CoAg6Sn (Pmmm) was studied in r²SCAN, where its density equals 9.96 g/cm³, its energy above competing phases equals 38 meV/atom, its cohesive energy equals 3.11 eV/atom and its states at Fermi level equals 0.35 per eV per atom.
Within r²SCAN, Sc2GaO4 (C2/m) is found to have a density of 4.20 g/cm³, an energy above competing phases of 74 meV/atom and a cohesive energy of 6.37 eV/atom.
Within r2SCAN+rVV10, Hg3(BH4)2Te2 (I213) is found to have a density of 6.28 g/cm³, an energy above competing phases of 93 meV/atom and a cohesive energy of 2.54 eV/atom.
Zr2HfO6 (Pbca) was studied in r²SCAN, where its density equals 7.52 g/cm³, its energy above competing phases equals 15 meV/atom and its cohesive energy equals 7.61 eV/atom.
Sn2NiO5 (Cc) was studied in r2SCAN+U+rVV10, where its density equals 6.67 g/cm³ and its energy above competing phases equals 80 meV/atom.
Al5Sr2NaP (Imm2) (no spin) was studied in r²SCAN, where its density equals 2.84 g/cm³, its cohesive energy equals 3.19 eV/atom and its states at Fermi level equals 0.132 per eV per atom.
Within r²SCAN, In6Si2O7 (P-3) is found to have a density of 4.89 g/cm³, an energy above competing phases of 105 meV/atom and a cohesive energy of 4.63 eV/atom.
Within r²SCAN, U3N5 (C2/c) is found to have a density of 11.30 g/cm³, an energy above competing phases of 2 meV/atom and a cohesive energy of 6.71 eV/atom.
Within r2SCAN+rVV10, BiAg2GeO5 (P2_1/c) is found to have a density of 6.50 g/cm³, an energy above competing phases of 86 meV/atom and a cohesive energy of 4.03 eV/atom.
Within r²SCAN, Sn2Pd6Ge (P-6) is found to have a density of 10.66 g/cm³, an energy above competing phases of 46 meV/atom, a cohesive energy of 4.39 eV/atom and a states at Fermi level of 0.24 per eV per atom.
Within r²SCAN, MoW2N5 (Cm) is found to have a density of 10.66 g/cm³, a cohesive energy of 6.16 eV/atom and a states at Fermi level of 0.05 per eV per atom.
ZrCaO (R3m) was studied in r²SCAN, where its density equals 4.62 g/cm³, its energy above competing phases equals 209 meV/atom, its cohesive energy equals 5.48 eV/atom and its states at Fermi level equals 0.37 per eV per atom.
InFeTe2 (Fdd2) was studied in r2SCAN+rVV10, where its density equals 5.87 g/cm³, its energy above competing phases equals 187 meV/atom and its cohesive energy equals 3.25 eV/atom.
Within r²SCAN, CuLa2SrO5 (C2/m) is found to have a density of 5.94 g/cm³, an energy above competing phases of 90 meV/atom and a cohesive energy of 5.91 eV/atom.
RuCu2O5 (P1) was studied in r²SCAN, where its density equals 6.30 g/cm³, its energy above competing phases equals 60 meV/atom, its cohesive energy equals 4.33 eV/atom and its states at Fermi level equals 0.11 per eV per atom.
Within r²SCAN, ZrAlLaO5 (P2_1/c) is found to have a density of 5.21 g/cm³, an energy above competing phases of 139 meV/atom and a cohesive energy of 6.95 eV/atom.
Mn2Ti4Sc (I4/mmm) was studied in GGA-PBEsol, where its density equals 5.41 g/cm³, its energy above competing phases equals 132 meV/atom and its states at Fermi level equals 1.20 per eV per atom.
Al4CoFe (F222) was studied in r²SCAN, where its density equals 4.82 g/cm³, its energy above competing phases equals 86 meV/atom, its cohesive energy equals 4.22 eV/atom and its states at Fermi level equals 0.21 per eV per atom.
VRu2O4F2 (P4_2/mnm) was studied in r2SCAN+U, where its density equals 6.00 g/cm³, its energy above competing phases equals 127 meV/atom and its states at Fermi level equals 0.09 per eV per atom.
WAlAuO6 (P2/c) was studied in r²SCAN, where its density equals 7.27 g/cm³, its energy above competing phases equals 71 meV/atom and its cohesive energy equals 5.47 eV/atom.
Sn3Si3Bi (P-3m1) was studied in r²SCAN, where its density equals 5.58 g/cm³, its energy above competing phases equals 200 meV/atom, its cohesive energy equals 3.52 eV/atom and its states at Fermi level equals 0.25 per eV per atom.
Within r2SCAN+rVV10, CuZnSiPSe2 (I-42d) is found to have a density of 4.75 g/cm³, an energy above competing phases of 49 meV/atom and a cohesive energy of 3.70 eV/atom.
SrTi3Au5 (P21/m) was studied in r²SCAN, where its density equals 11.40 g/cm³, its energy above competing phases equals 38 meV/atom, its cohesive energy equals 4.21 eV/atom and its states at Fermi level equals 0.56 per eV per atom.
HfPtTeSe6 (P2/m) was studied in r2SCAN+rVV10, where its density equals 7.22 g/cm³ and its cohesive energy equals 4.12 eV/atom.